Simulation summary

Formula  Case  Theory  Remark  Ru 3d5/2 binding energy (referenced to the Fermi level, calibrated to one measured line) [eV]  Ru 3d5/2 relative binding energy (substrate line set to zero) [eV]  Initial-state contribution to the Ru 3d5/2 core-level shift relative to the substrate peak [eV]  Final-state contribution to the Ru 3d5/2 core-level shift relative to the substrate peak [eV]
Ru(0001), with a quarter layer of O in hcp hollows (2×2)  surface Ru atom (bonded to O and 9 Ru, and to 2 C of the adsorbate; 0.9 Å below the adsorbate-free surface's top heavy atom) beside reacted RuCpEt(CO)2 (split into C7H5O2Ru (on Ru) and C2H5 (on Ru)), coverage 0.99 per nm²  r²SCAN ΔSCF on r²SCAN+rVV10 geometries  its lab check passed, but had no case like this; other products may be lower  280.28  0.28  0.27  0.01